When CsCO2N6 (space group P21/c) is calculated with HSE06, the calculated energy band gap is 4.5 eV.
We ran HSE06 on rhombohedral TlLaS2O8 (space group R-3m) and found that its calculated energy band gap is 6.8 eV.
We ran HSE06 on triclinic W2CuLaO8 (space group P-1) and found that its calculated energy band gap is 2.7 eV.
We ran HSE06 on SrCaAs2 (space group P-62m) and found that its calculated energy band gap is 0.7 eV.